Computed values

Q: What does r²SCAN+rVV10 with HSE06 band edges give for orthorhombic BaNb2O6 (010) grown on cubic Bi2Sn2O7 (110)?
A: The valence band offset ΔE_v (positive if lower in the substrate) is -1.01 eV.

Q: What does r²SCAN+rVV10 give for P-62m CaAgP(0001) on P63/mmc Sc2O2S(0001)?
A: The work of separation W_sep is 0.59 J m⁻², the shortest film–substrate distance is 2.38 angstrom and the potential step due to the interface dipole is -0.59 eV.

Task: estimate the r²SCAN+rVV10 result for the rock-salt InTe (100)/monoclinic HfZrO4 (001) [ferroelectric hafnia (100)] interface.
Answer: shortest film–substrate distance 2.35 angstrom and potential step due to the interface dipole -0.34 eV

Task: estimate the DFT (r2SCAN) result for RhAs on 3C-SiC(001).
Answer: interfacial energy γ 0.97 J m⁻²

Q: What does r²SCAN+rVV10 give for the orthorhombic GeS (100)/monoclinic Y2Si2O7 (010) interface?
A: The work of separation W_sep is 0.86 J m⁻², the shortest film–substrate distance is 1.90 angstrom and the potential step due to the interface dipole is 1.92 eV.

Task: estimate the r²SCAN with HSE06 band edges result for MgIr2/AlN (10-10) (remark: this method failed its lab check).
Answer: barrier height Φ_Bn 3.17 eV and barrier height Φ_Bp 2.44 eV

Q: What does DFT (r2SCAN) give for ZrNi3/GaN (000-1)?
A: The interfacial energy γ is 1.66 J m⁻².

Q: What does r²SCAN+rVV10 give for Ru(0001) on ZrO2(210) (polar orthorhombic hafnia structure)?
A: The interface spacing is 1.80 angstrom.

Task: estimate the dielectric-dependent PBE0 result for a-BaO deposited on 1L WS2 (remark: a learned potential made the glass; this method failed its lab check).
Answer: calculated insulator band gap 3.697 eV

Task: estimate the r²SCAN+rVV10 with HSE06 band edges result for cubic AlP (110) grown on tetragonal ZnF2 (110).
Answer: valence band offset ΔE_v (positive if lower in the substrate) 3.75 eV and conduction band offset ΔE_c (positive if lower in the substrate) -0.14 eV

Task: estimate the r²SCAN+rVV10 result for the cubic TmMg (100)/cubic Nb3Ge (100) interface.
Answer: work of separation W_sep 3.30 J m⁻², shortest film–substrate distance 2.89 angstrom and contact potential difference Φ(film) − Φ(substrate) -0.53 eV

Task: estimate the r²SCAN+rVV10 with HSE06 band edges result for the bcc W (100)/SiO2 (001) (P41212) contact (remark: this method failed a lab check: a barrier's change between two metals on one substrate).
Answer: barrier height Φ_Bn 2.85 eV and barrier height Φ_Bp 4.71 eV
Measurements on W on SiO2 (amorphous) find a Schottky barrier for electrons of 3.6 eV (film).

Task: estimate the r²SCAN+rVV10 result for the cubic ScSe (100)/tetragonal Ba2OTe (001) interface (remark: this method failed a lab check: work of separation).
Answer: work of separation W_sep 0.33 J m⁻²

Task: estimate the r²SCAN+rVV10 with HSE06 band edges result for a bilayer with InSe on top of SnS (remark: this method failed a lab check: barrier for holes).
Answer: valence band offset ΔE_v (positive if lower in the top layer) 1.326 eV

Q: What does a dielectric-dependent hybrid + spin-orbit coupling give for SrZrO3/PbZrxHf1−xO3 (x = 0.25), coherently strained to (001)-oriented PbZr0.25Hf0.75O3 (remark: this method failed a lab check: barrier for electrons)?
A: The conduction band offset ΔE_c (positive if lower in the first layer) is -1.153 eV.

Q: What does r²SCAN with HSE06 band edges give for TiSi/ZnS (110) (remark: this method failed a lab check: a barrier's change between two contacts on one III–V crystal; this method failed a lab check: a barrier's change between two nitrides or other such compounds on Si or Ge)?
A: The barrier height Φ_Bn is 1.36 eV and the barrier height Φ_Bp is 2.00 eV.

Q: What does DFT (r2SCAN) give for TiAl3/Cd2SeTe (001)?
A: The interfacial energy γ is 0.78 J m⁻².

Q: What does r²SCAN+rVV10 give for the YOF (0001)/Cd (0001) interface?
A: The interface spacing is 2.98 angstrom.

Q: What does r²SCAN with HSE06 band edges give for TiSi on Si(111), with segregated Y (remark: this method failed its lab check)?
A: The barrier height Φ_Bn is 0.39 eV and the barrier height Φ_Bp is 0.73 eV.

Q: What does r²SCAN+rVV10 with HSE06 band edges give for P4mm PbTiO3(100) on Fdd2 PtF4(100)?
A: The valence band offset ΔE_v (positive if lower in the substrate) is 1.10 eV and the conduction band offset ΔE_c (positive if lower in the substrate) is 0.66 eV.

Q: What does r²SCAN+rVV10 give for C2/c SrAl4O7(100) on I41/amd NbBO4(110)?
A: The work of separation W_sep is 1.19 J m⁻² and the shortest film–substrate distance is 1.86 angstrom.

Q: What does r²SCAN+rVV10 give for P63/mmc Cd(0001) on F-43m ScPtSb(110)?
A: The shortest film–substrate distance is 2.85 angstrom and the potential step due to the interface dipole is -0.21 eV.

Q: What does r²SCAN+rVV10 with HSE06 band edges give for orthorhombic antiperovskite Ba3GeO (010) grown on trigonal Nd2O2S (01-11) (remark: 4f levels left out)?
A: The valence band offset ΔE_v (positive if lower in the substrate) is 3.16 eV and the conduction band offset ΔE_c (positive if lower in the substrate) is -0.16 eV.

Q: What does r²SCAN+rVV10 give for the Heusler Co2FeSi (111)/hexagonal BN (0001) interface (remark: this method failed a lab check: work of separation)?
A: The work of separation W_sep is 0.39 J m⁻².